Calculated properties

[HSE06 ΔSCF on r2SCAN+rVV10 geometries] hydroxylated monoclinic HfO2(-111), with 2.3 terminal OH and 2.3 bridging OH per nm², O atom (bonded to C, and to Hf of the surface; one of 2 alike) of intact adsorbed tricarbonyl(2,3-dimethylbutadiene)ruthenium, coverage 0.76 per nm² (remark: not checked against measurements): core-level O 1s binding-energy shift (relative to O bonded to C in gaseous Ru(dmbd)(CO)3) = -0.02 eV
[PBEsol + Boltzmann transport with a constant mean free path] pyrite-type SiP₂, cell and coordinates from the r²SCAN meta-GGA (remark: the same calculation in r2SCAN missed its lab check; the mean Hall coefficient's sign depends on the scattering that is assumed): ordinary Hall coefficient for ωcτ ≪ 1 at 295 K (RH < 0 for electrons) = 2.57 ×10⁻¹⁰ m³/C
[r2SCAN+rVV10//rev-vdW-DF2] MoO2Cl2 adsorbed on Mo(110) precovered with 8.0 Cl per nm², 1.12 nm² cell (remark: the same calculation in rev-vdW-DF2 missed its lab check on clean surfaces; the layer rearranges into a higher form than its reference, and a lower one may exist): adsorption energy, with more negative values meaning stronger binding = -2.00 eV
[r2SCAN] tetragonal MoSi₂ in I4/mmm, free-standing (101) slab, 1.19 nm thick,, 12-atomic-layer slab, Si-terminated on both sides, unrelaxed spacing of 0.99 Å to the subsurface Mo layer: N(EF) = 0.413 states/(eV atom)